Within r2SCAN+rVV10, the 57Fe Mössbauer spectrum of C16H8Fe3N2O9S2 [P-1, triclinic] is found to have an average Mössbauer isomer shift with respect to α-iron of -0.20 mm/s.
The 57Fe Mössbauer spectrum of Li4Fe2Cr3Ti3O16 [P1] was studied in DFT (r2SCAN), where its average Mössbauer isomer shift with respect to α-iron equals 0.55 mm/s.
The 57Fe Mössbauer spectrum of Ti3Fe4Al [P4/mmm, tetragonal] was studied in DFT (r2SCAN), where its average Mössbauer isomer shift with respect to α-iron equals -0.16 mm/s.
The 57Fe Mössbauer spectrum of Nb2FeRuSb2 [Pm, monoclinic] was studied in DFT (r2SCAN), where its average Mössbauer isomer shift with respect to α-iron equals 0.06 mm/s.
The 57Fe Mössbauer spectrum of KSrFe2I8 [P1, triclinic] was studied in r2SCAN+rVV10, where its average Mössbauer isomer shift with respect to α-iron equals 0.62 mm/s.
The 57Fe Mössbauer spectrum of HfTi5Fe4 [P4/mmm, tetragonal] was studied in DFT (r2SCAN), where its average Mössbauer isomer shift with respect to α-iron equals -0.27 mm/s.
The 57Fe Mössbauer spectrum of Fe3Se4S2 [Pm] was studied in DFT (r2SCAN), where its average Mössbauer isomer shift with respect to α-iron equals 0.34 mm/s.
Within r2SCAN+rVV10, the 57Fe Mössbauer spectrum of C17H18FeO [P1, triclinic] is found to have an average Mössbauer isomer shift with respect to α-iron of 0.41 mm/s.